DFT results

low-density amorphous structure of InGaZnO4 at 5.53 grams per cubic centimetre, O atom (bonded to 1 In and 3 Zn; to 2 In and 2 Zn without the defect; 2.71 Å from the defect) at interstitial H (charge +1; as a hydroxyl; nearest metals Zn at 2.3 Å, Ga at 2.4 Å, Zn at 2.8 Å, Zn at 2.9 Å and Zn at 3.1 Å) by r2SCAN (remark: such values missed their lab check; a learned potential made the glass; the sign means little, as η is near 1) -> ¹⁷O NMR quadrupolar coupling parameter C_Q 3.07 MHz, electric-field-gradient (EFG) asymmetry η 0.95
amorphous gallium zinc oxide with an atomic Ga:Zn ratio of 1:2, O atom (bonded to 2 Ga and 1 Zn at 1.83 to 1.96 Å), sample 2, generated by quenching, no defect introduced by LAK on r²SCAN geometries (remark: such values missed their lab check; a learned potential made the glass) -> ¹⁷O NMR quadrupolar coupling parameter C_Q 5.34 MHz
amorphous In-Ga-Zn oxide (In:Ga:Zn = 2:1:1), O atom (bonded to 2 In and 2 Zn at 2.06 to 2.16 Å), defect-free, quenched sample 2 by HSE06 on r²SCAN geometries (remark: such values missed their lab check; a learned potential made the glass) -> ¹⁷O NMR quadrupolar coupling parameter C_Q -2.52 MHz
amorphous In-Ga-Zn oxide (In:Ga:Zn = 5:1:6), O atom (bonded to 2 In and 2 Zn; 3.48 Å from the defect) at an O vacancy (charge +2; the missing O was bonded to 1 In, 1 Ga and 2 Zn; nearest metals In at 2.2 Å, Zn at 2.6 Å, Zn at 2.8 Å, Ga at 2.9 Å and Zn at 3.0 Å) by LAK on r²SCAN geometries (remark: such values missed their lab check; a learned potential made the glass; the structure isn't a minimum in HSE06) -> ¹⁷O NMR quadrupolar coupling parameter C_Q 1.37 MHz
amorphous InGaZnO_x (In/Ga/Zn molar ratio 1/2/1), O atom (bonded to 1 In, 2 Ga and 1 Zn; to 2 Ga and 1 Zn without the defect; 3.51 Å from the defect) at an O vacancy (charge 0; the missing O was bonded to 3 Ga; nearest metals Ga at 1.6 Å, Ga at 1.8 Å, Ga at 2.4 Å, Zn at 2.7 Å and Ga at 3.5 Å) by r2SCAN (remark: such values missed their lab check; a learned potential made the glass) -> ¹⁷O NMR quadrupolar coupling parameter C_Q 1.41 MHz, electric-field-gradient (EFG) asymmetry η 0.37
amorphous InGaZnO_x (In/Ga/Zn molar ratio 2/3/1), O atom (bonded to 3 Ga; 2.18 Å from the defect) at interstitial H (charge -1; as a hydroxyl; nearest metals Ga at 2.3 Å, Ga at 2.4 Å, Ga at 2.5 Å, In at 2.5 Å and In at 2.8 Å) by HSE06 on r²SCAN geometries (remark: such values missed their lab check; a learned potential made the glass; it may ionize in a larger cell; metals trap two of the electrons, and in HSE06 such forms are almost never as stable as charge +1) -> ¹⁷O NMR quadrupolar coupling parameter C_Q 5.21 MHz
amorphous In-Ga-Zn oxide (In:Ga:Zn = 1:1:4), O atom (bonded to 1 In, 1 Ga and 2 Zn at 1.85 to 2.11 Å), defect-free, quenched sample 1 by r²SCAN with semicore states (remark: such values missed their lab check; a learned potential made the glass) -> ¹⁷O NMR quadrupolar coupling parameter C_Q 2.24 MHz
amorphous InGaZnO_x (In/Ga/Zn molar ratio 2/2/1), O atom (bonded to 1 In, 1 Ga and 1 Zn at 1.80 to 2.09 Å) (the higher in coupling of 2 such), sample 4, generated by quenching, no defect introduced by HSE06 on r²SCAN geometries (remark: such values missed their lab check; a learned potential made the glass) -> ¹⁷O NMR quadrupolar coupling parameter C_Q 5.05 MHz
amorphous InGaZnO_x (In/Ga/Zn molar ratio 10/1/1), O atom (bonded to 2 In and 1 Zn at 1.93 to 2.08 Å), sample 4, generated by quenching, no defect introduced by r²SCAN with semicore states (remark: such values missed their lab check; a learned potential made the glass) -> ¹⁷O NMR quadrupolar coupling parameter C_Q 4.76 MHz
amorphous InGaZnO_x (In/Ga/Zn molar ratio 4/1/1), O atom (bonded to 2 In and 1 Ga; 3.95 Å from the defect) at an O vacancy holding one H (charge -1; as H on metal; the missing O was bonded to 3 In and 1 Ga; nearest metals In at 1.6 Å, In at 1.7 Å, In at 2.5 Å, In at 3.3 Å and In at 3.4 Å) by r2SCAN (remark: such values missed their lab check; a learned potential made the glass; it may ionize in a larger cell; metals trap two of the electrons, and in HSE06 such forms are almost never as stable as charge +1) -> ¹⁷O NMR quadrupolar coupling parameter C_Q 4.32 MHz, electric-field-gradient (EFG) asymmetry η 0.58
amorphous InGaZnO_x (In/Ga/Zn molar ratio 5/1/3), O atom (bonded to 3 In and 1 Zn at 2.17 to 2.38 Å), sample 1, generated by quenching, no defect introduced by HSE06 on r²SCAN geometries (remark: such values missed their lab check; a learned potential made the glass) -> ¹⁷O NMR quadrupolar coupling parameter C_Q -2.71 MHz
amorphous InGaZnO_x (In/Ga/Zn molar ratio 1/3/2), O atom (bonded to 1 In, 2 Ga and 1 Zn at 1.90 to 2.24 Å), sample 2, generated by quenching, no defect introduced by r²SCAN with semicore states (remark: such values missed their lab check; a learned potential made the glass; the sign means little, as η is near 1) -> ¹⁷O NMR quadrupolar coupling parameter C_Q -2.29 MHz
amorphous InGaZnO_x (In/Ga/Zn molar ratio 4/2/3), O atom (bonded to 2 In and 1 Zn at 2.02 to 2.14 Å), sample 2, generated by quenching, no defect introduced by r2SCAN (remark: such values missed their lab check; a learned potential made the glass) -> ¹⁷O NMR quadrupolar coupling parameter C_Q 3.09 MHz, electric-field-gradient (EFG) asymmetry η 0.24
amorphous InGaZnO_x (In/Ga/Zn molar ratio 3/1/2), O atom (bonded to 2 In and 1 Zn; 2.94 Å from the defect) at an O vacancy holding two H (charge 0; as two H on metals; the missing O was bonded to 1 In, 1 Ga and 2 Zn; nearest metals Zn at 1.9 Å, Ga at 1.9 Å, Zn at 2.2 Å, In at 2.8 Å and Ga at 3.4 Å) by HSE06 on r²SCAN geometries (remark: such values missed their lab check; a learned potential made the glass) -> ¹⁷O NMR quadrupolar coupling parameter C_Q 4.66 MHz
amorphous InGaZnO_x (In/Ga/Zn molar ratio 3/1/1), O atom (neighbours Zn at 1.95 Å (which has 4 O), In at 2.11 Å (5 O), In at 2.15 Å (6 O), In at 2.20 Å (6 O); 2.27 Å from the defect) at an O vacancy holding one H (charge +1; as H on metal; the missing O was bonded to 1 In and 3 Zn; nearest metals Zn at 2.0 Å, Zn at 2.1 Å, Zn at 2.4 Å, In at 2.5 Å and In at 3.0 Å) by r2SCAN (remark: such values missed their lab check; a learned potential made the glass; the sign means little, as η is near 1) -> ¹⁷O NMR quadrupolar coupling parameter C_Q 1.93 MHz, electric-field-gradient (EFG) asymmetry η 1
amorphous In-Ga oxide (In:Ga = 1:5), O atom (bonded to 1 In and 2 Ga at 1.83 to 2.08 Å), defect-free, quenched sample 1 by HSE06 on r²SCAN geometries (remark: such values missed their lab check; a learned potential made the glass) -> ¹⁷O NMR quadrupolar coupling parameter C_Q 5.70 MHz